We ran PBEsol on NbRu2Ti2V2Zr (P-4m2) and found that its E_f is -0.24 eV per atom.
When AsLiNP (I212121) is calculated with r2SCAN, the E_f is -0.40 eV per atom.
We ran AM05 on Nb3WPt8 intermetallic (Immm) (remark: doubtful: it includes the strain energy of another functional's geometry) and found that its E_f is -0.56 eV per atom.
We ran PET-MAD-S 1.6 (machine-learned potential) on magnesium silicon nitride (P-6m2) (remark: doubtful: it includes the strain energy of another functional's geometry) and found that its E_f is 0.37 eV per atom.
We ran PBEsol on Mn5Fe2Pt7 (P4/mmm) (remark: not the ground state) and found that its E_f is -0.16 eV per atom.
When CaAg6Pb2 intermetallic (P4/mmm) is calculated with MACE-MPA-0 (machine-learned potential), the E_f is -0.05 eV per atom.
We ran PBEsol on copper bismuth telluride (CuBiTe3) (Cmc21) and found that its E_f is -0.06 eV per atom.
When silver tin bismuth telluride (AgSnBi2Te4) (P2/m) is calculated with r2SCAN, the E_f is -0.15 eV per atom.
We ran PBEsol on CaCd intermetallic (Pnma) and found that its E_f is -0.31 eV per atom.
When CNNbW (P3m1) is calculated with LDA (remark: doubtful: it includes the strain energy of another functional's geometry), the E_f is -0.56 eV per atom.
When K2SrCd2Te4 (C2/m) is calculated with PBEsol, the E_f is -0.93 eV per atom.
When cadmium gallium bismuth selenide (CdGaBiSe) (R3m) is calculated with LDA (remark: doubtful: it includes the strain energy of another functional's geometry), the E_f is -0.23 eV per atom.